Task: estimate the HSE06 ΔSCF on r2SCAN+rVV10 geometries result for a surface N atom (bonded to 2 H and Si, and to Ru of the adsorbate; donating an H bond to N; 0.1 Å above the adsorbate-free surface's top heavy atom) beside the adsorbed product of the step Ru(chd)(CO)3 → Ru(chd)(CO)2* + CO (chd = 1,3-cyclohexadiene) on β-Si3N4(0001) with 6.0 NH2 and 6.0 NH per nm² (coverage 0.67 per nm²) (remark: its lab check passed, but had no case like this; the product may have lower forms).
Answer: core-level N 1s binding energy (from the vacuum level of the adsorbate-free surface, calibrated to one measured line) 402.52 eV and core-level N 1s binding-energy shift (relative to the substrate's own line) 2.09 eV

Task: estimate the PBEsol ΔSCF on r2SCAN+rVV10 geometries result for an N atom (in C16H36MgN4; bonded to H and 2 C; donating an H bond to O; one of 2 alike) of reacted bis(N,N'-diisopropylacetamidinato)magnesium (turned into C16H36MgN4 (with H2 from the slab, on O)) on silanol-terminated SiO₂ (α-cristobalite, (101) face) with 4.9 single ≡Si–OH sites per nm² (0.61 nm⁻² coverage) (remark: its lab check passed, but had no case like this; other products may be lower).
Answer: core-level N 1s binding energy (from the vacuum level of the adsorbate-free surface, calibrated to one measured line) 404.98 eV